First-principles data

Compound & Symmetry & System & Method & Remark & Result \\
\hline
antifluorite potassium sulfide & - & mobile holes (h⁺) & r²SCAN + SOC & The holes are so heavy that they may hop rather than move in bands, which the calculation assumes & Seebeck coefficient at 300 K (doping 1e+18 per cm³) 885 μV/K; Seebeck coefficient at 300 K (doping 1e+19 per cm³) 686 μV/K; Seebeck coefficient at 300 K (doping 1e+20 per cm³) 488 μV/K; Seebeck coefficient at 300 K (doping 1e+21 per cm³) 293 μV/K \\
MgInBr3 & Pnma & - & r²SCAN+rVV10 & without LO-TO splitting & highest zone-center phonon 294 cm⁻¹ \\
Ti1 W3 & P4/mmm & - & PBEsol + SOC & - & phonon-limited resistivity at 300 K 10 μΩ cm \\
Au1 La1 Sn1 & F-43m & - & DFT (r2SCAN) & - & largest shear thickness coupling k2 1.9 %; largest clamped film e31f 0.46 C/m²; largest harvesting figure 0.91 GPa \\
Ba3 Mg1 O9 Sb2 & P-3m1 & - & DFT (r2SCAN) & - & rms displacement along one axis at 0 K (Ba) 0.034 Å; rms displacement along one axis at 0 K (Mg) 0.051 Å; rms displacement along one axis at 0 K (Sb) 0.028 Å; rms displacement along one axis at 0 K (O) 0.058 Å \\
CePdBi & F-43m & - & r²SCAN+rVV10 & - & highest phonon frequency 143 cm-1; highest longitudinal phonon frequency at gamma 139 cm-1; mean phonon frequency 100 cm-1; Debye temperature of the mean phonon frequency 191 K; widest phonon gap 15 cm-1; zero point energy 18.5 meV/atom \\
Ca5 Sb3 & P63/mcm & - & r²SCAN+rVV10 & - & mean phonon frequency 133 cm-1; Debye temperature of the mean phonon frequency 255 K; widest phonon gap 0 cm-1; zero point energy 24.7 meV/atom; isochoric specific heat at 298 K 0.339 J/(g K) \\
F6 Fe1 V1 & R-3 & T = 600 K & r²SCAN+U & - & lattice thermal conductivity (a) 3.5 W/(m K); lattice thermal conductivity (b) 3.5 W/(m K); lattice thermal conductivity (c) 4.9 W/(m K) \\
Ga5 La3 O14 Pd1 & P321 & - & DFT (r2SCAN) & - & largest electrons' part of the Pockels coefficient 0.85 pm/V \\
Ag2 Sn3 Te4 & C2/m & - & r²SCAN+rVV10 & - & energy above hull 41 meV/atom; cohesive energy 3.15 eV/atom; density 6.91 g/cm³; formation energy with spin-orbit coupling -0.165 eV/atom \\
TeO2 & Fdd2 & - & DFT (r2SCAN) & - & mean on site force constant (Te) 402 N/m; mean on site force constant (O) 203 N/m \\
Co1 In1 S3 Ti1 & P21/m & - & r²SCAN+rVV10 & - & rms displacement at 298 K (Ti, a) 0.111 Å; rms displacement at 298 K (Ti, b) 0.080 Å; rms displacement at 298 K (Ti, c) 0.114 Å; rms displacement at 298 K (S, a) 0.113 Å; rms displacement at 298 K (S, b) 0.090 Å; rms displacement at 298 K (S, c) 0.120 Å \\
germanium ditelluride & I-42d & - & DFT (r2SCAN) & - & rms displacement along one axis (Ge, 0 K) 4.6 pm; rms displacement along one axis (Ge, 300 K) 13.0 pm; rms displacement along one axis (Te, 0 K) 4.7 pm; rms displacement along one axis (Te, 300 K) 14.8 pm \\
La3CuGeSe7 & P63 & at 300 K & r²SCAN+rVV10 & - & frequency below which heat is carried in 100 nm grains (50%) 37 cm-1; frequency below which heat is carried in 100 nm grains (90%) 94 cm-1 \\
Cr2 Mn1 Na2 Se6 & C2/m & - & DFT (r2SCAN) & - & mean phonon frequency 164 cm-1; Debye temperature of the mean phonon frequency 315 K; widest phonon gap 0 cm-1; zero point energy 30.5 meV/atom; isochoric specific heat at 298 K 0.381 J/(g K) \\
ZrCrSi & Pnma & - & DFT (r2SCAN) & - & rms displacement along one axis at 0 K (Zr) 0.034 Å; rms displacement along one axis at 0 K (Cr) 0.043 Å; rms displacement along one axis at 0 K (Si) 0.047 Å \\
Mg2 Mn1 O6 Sn1 & R3 & - & r²SCAN+U & - & mean on site force constant (Mg) 182 N/m; mean on site force constant (Mn) 429 N/m; mean on site force constant (Sn) 417 N/m; mean on site force constant (O) 225 N/m \\
Nb1 Pt2 Sc1 Sn2 & Pmn21 & - & r²SCAN + SOC & The undoped crystal's own electrons and holes change the coefficient by 10 μV/K or more up to 10¹⁸ per cm³ at 600 K and up to 10¹⁹ at 900 K, and the second set's often at heavier doping and lower temperature too. Those values, of which some even have their sign reversed, hang on the gap, and on giving electrons and holes the same relaxation time. HSE06 gives these bands a gap of 0.88 eV & undoped conductivity over relaxation time (300 K) 3.8e-05 ×10¹⁸ per Ω m s; undoped conductivity over relaxation time (600 K) 0.026 ×10¹⁸ per Ω m s; undoped conductivity over relaxation time (900 K) 0.28 ×10¹⁸ per Ω m s \\
C40 NbSi2 & P6222 & - & DFT (r2SCAN) & - & percent change of axes for 1 percent of volume (a) 0.37; percent change of axes for 1 percent of volume (c) 0.26 \\
laitakarite (Bi4Se3) & - & - & r²SCAN+rVV10 & - & formation energy -0.3 eV per atom \\
Au1 P1 S2 & Pm & - & r²SCAN+rVV10 & - & isochoric specific heat at 298 K 0.295 J/(g K) \\
CaScRuO6 & P-31c & - & DFT (r2SCAN) & - & rms displacement along one axis at 298 K (Ca) 0.092 Å; rms displacement along one axis at 298 K (Sc) 0.097 Å; rms displacement along one axis at 298 K (Ru) 0.077 Å; rms displacement along one axis at 298 K (O) 0.099 Å \\
AlVAsO6 & P42nm & - & r²SCAN+U & - & rms displacement at 298 K (Al, c) 0.051 Å; rms displacement at 298 K (Al, perpendicular to c) 0.058 Å; rms displacement at 298 K (V, c) 0.047 Å; rms displacement at 298 K (V, perpendicular to c) 0.054 Å; rms displacement at 298 K (As, c) 0.045 Å; rms displacement at 298 K (As, perpendicular to c) 0.049 Å \\
barium gallate & Ama2 & T = 300 K & DFT (r2SCAN) & - & lattice thermal conductivity (a) 1.4 W/(m K); lattice thermal conductivity (b) 1.1 W/(m K); lattice thermal conductivity (c) 1.1 W/(m K) \\
RbSrCl3 & Pnma & electrons & HSE06 + SOC & - & highest power factor over relaxation time (300 K) 2.6 ×10¹⁰ W/(m K² s); highest power factor over relaxation time (600 K) 7.4 ×10¹⁰ W/(m K² s); highest power factor over relaxation time (900 K) 14 ×10¹⁰ W/(m K² s) \\
ScNbO4 & Pnc2 & at 300 K & DFT (r2SCAN) & - & lattice thermal conductivity (a) 8.5 W/(m K); lattice thermal conductivity (b) 8.2 W/(m K); lattice thermal conductivity (c) 6.1 W/(m K) \\
Ge3 O8 Sr2 & C2/m & O 1s photoelectron line & hybrid DFT (HSE06) & - & binding energy from the valence band top 526.81 eV \\
antiperovskite Mg3BiN & - & T = 600 K & DFT (r2SCAN) & - & lattice thermal conductivity 3.3 W/(m K); isotopically pure lattice thermal conductivity 3.3 W/(m K); lattice thermal conductivity in 100 nm grains 2.6 W/(m K); lattice thermal diffusivity 1.4 mm²/s; isochoric heat capacity 2.36 MJ/(m³ K); heat capacity weighted anharmonic linewidth percent of frequency 4.7 \\
Sn2SeS3 & Pm & - & r²SCAN + SOC & The undoped crystal's own electrons and holes change the coefficient by 10 μV/K or more up to 10¹⁸ per cm³ at 900 K, and the second set's often at heavier doping and lower temperature too. Those values hang on the gap, and on giving electrons and holes the same relaxation time. r2SCAN usually makes a gap too narrow. HSE06 gives these bands a gap of 1.75 eV & undoped Seebeck coefficient with scattering by density of states (900 K) -569 μV/K \\
Au2 Se4 Sn1 Sr1 & I222 & - & hybrid DFT (HSE06) & - & electronic permittivity 7.03; refractive index 2.65; birefringence 0.449; reflectance below the gap 0.205; electronic polarisability 35.3 Å³ per formula unit \\
Ag3 Rb1 S2 & C2/m & - & r²SCAN + SOC & The undoped crystal's own electrons and holes change the coefficient by 10 μV/K or more up to 10¹⁸ per cm³ at 600 K and up to 10¹⁹ at 900 K, and the second set's often at heavier doping and lower temperature too. Those values, of which some even have their sign reversed, hang on the gap, and on giving electrons and holes the same relaxation time. r2SCAN usually makes a gap too narrow. HSE06 gives these bands a gap of 1.15 eV & undoped conductivity over relaxation time (300 K) 2.6e-05 ×10¹⁸ per Ω m s; undoped conductivity over relaxation time (600 K) 0.020 ×10¹⁸ per Ω m s; undoped conductivity over relaxation time (900 K) 0.22 ×10¹⁸ per Ω m s \\
Ge7 Zr10 & P-31m & - & DFT (r2SCAN) & - & plasma energy 2.5 eV; root mean square Fermi speed 0.32 ×10⁶ m/s; coupling weighted logarithmic mean phonon energy 17 meV; coupling weighted root mean square phonon energy 19 meV; lambda times mean square phonon energy 120 meV²; phonon energy below which half of lambda lies 17 meV \\